DFT results

At the LDA level, Al3As2N (space group Cmc21) shows a formation energy of -0.75 eV per atom.
At the HSE level, InGa (space group P4/mmm) (remark: doubtful: it includes the strain energy of another functional's geometry) shows a formation energy of 0.06 eV per atom.
At the PET-OMat-S (machine-learned potential) level, Sn5S4Te (space group R-3m) shows a formation energy of -0.39 eV per atom.
At the GGA-PBEsol level, AgBrCl3Ga (space group P1) shows a formation energy of -0.92 eV per atom.
At the r²SCAN level, C4NbVW2 (space group Cmmm) shows a formation energy of -0.22 eV per atom.
At the GGA-PBEsol level, ordered In0.75Ga0.25 (space group I4/mmm) shows a formation energy of 0.03 eV per atom.
According to r²SCAN, K2GaCl5 (space group I4mm) has a formation energy of -1.80 eV per atom.
At the GGA-PBEsol level, K2CrO2 (space group P-3m1) shows a formation energy of -1.00 eV per atom.
At the vdW-DF2 level, Bi2OSe2 (space group Cmc21) shows a formation energy of -0.68 eV per atom.
At the LAK level, Sc4Pd3AuAg4 (space group Imm2) (remark: doubtful: it includes the strain energy of another functional's geometry) shows a formation energy of -0.47 eV per atom.
At the optB86b-vdW level, CMgSbSc2 (space group P4/mmm) shows a formation energy of -0.68 eV per atom.
At the r²SCAN+SOC level, AgGa2S3I (space group Cm) shows a formation energy of -0.69 eV per atom.
According to GGA-PBEsol, Ta3Ga (space group P4/mmm) has a formation energy of -0.17 eV per atom.
According to MACE-MPA-0 (machine-learned potential), AsIn3P2 (space group I-4m2) has a formation energy of -0.24 eV per atom.
At the SCAN level, BrCl5Cs2Ge (space group I4mm) shows a formation energy of -1.61 eV per atom.
At the GGA-PBEsol level, AgCu2Y3 (space group P4/mmm) shows a formation energy of -0.26 eV per atom.
According to PET-MAD-S 1.6 (machine-learned potential), Fr2Au6Se3S (space group Cm) has a formation energy of -0.52 eV per atom.
According to HSE, ordered Ta0.25Nb0.75Mo (space group Pmmm) has a formation energy of -0.16 eV per atom.
At the GGA-PBEsol level, LaNi2PC (space group Cmcm) shows a formation energy of -0.50 eV per atom.
According to RPA@r²SCAN, MgScTa (space group P3m1) has a formation energy of 0.17 eV per atom.
According to LDA, K2P2PbSn (space group P3m1) has a formation energy of -0.36 eV per atom.
According to LDA, Cs3F3O3W (space group R3) has a formation energy of -2.80 eV per atom.
At the HSE level, In5Ni4Sn3 (space group P-43m) shows a formation energy of -0.23 eV per atom.
At the GGA-PBEsol level, SbTeZn (space group Pmn21) shows a formation energy of -0.01 eV per atom.
According to GGA-PBEsol, Cu2La2Zn (space group Immm) has a formation energy of -0.20 eV per atom.
At the optB86b-vdW level, CMgTa2 (space group R3m) (remark: doubtful: it includes the strain energy of another functional's geometry) shows a formation energy of -0.31 eV per atom.
At the RPA@r²SCAN level, RuTi2 (space group I4/mmm) shows a formation energy of -0.48 eV per atom.
At the PET-OMAD-S (machine-learned potential) level, CdZn3S4 (space group P-4m2) shows a formation energy of -0.77 eV per atom.
At the SevenNet-0 (machine-learned potential) level, YRhF6 (space group R-3) shows a formation energy of -2.74 eV per atom.
According to PET-MAD-S 1.6 (machine-learned potential), Ge3RhY (space group I4mm) has a formation energy of -0.65 eV per atom.
According to LDA, ordered Hf0.5Ti0.5Ru (space group P4/mmm) has a formation energy of -0.72 eV per atom.
According to GGA-PBEsol, Ta2Pb (space group I4/mmm) has a formation energy of 0.30 eV per atom.